Computed values

[DFT-HSE06] SnKCs2Sb2 (Ibam): computed band gap with spin-orbit coupling = 0.00 eV
[DFT-r2SCAN] Al3Ni2V (P4/mmm): interband ε2 (3 eV) = 14, interband ε2 (5 eV) = 10
[r2SCAN+rVV10] HgCu2I3Br (Cm): mean electron effective mass = 0.26 m_e
[r2SCAN+rVV10] HgSbI (C2/m): nearest neighbours (Hg–Sb) = 2.70 Å, nearest neighbours (Hg–I) = 2.95 Å
[DFT-r2SCAN] SnPt3Ca2 (R-3m): shear modulus = 49.5 GPa, Young's modulus = 131 GPa, Poisson ratio = 0.32, density = 10.9 g/cm³, hydrostatic bulk modulus = 120 GPa, universal anisotropy index = 0.61
[r2SCAN+SOC] ScLiGe2O6 (P2_1/c): valence spin splitting = 0.00 meV, valence spin splitting coefficient α = 0.00 eV Å, conduction spin splitting = 0.00 meV, conduction spin splitting coefficient α = 0.00 eV Å
[DFT-r2SCAN] RhRu2U (P4/mmm): volume = 15.7 Å³/atom
[DFT-r2SCAN] AlCu7Y2 (P-4m2): bulk modulus = 107 GPa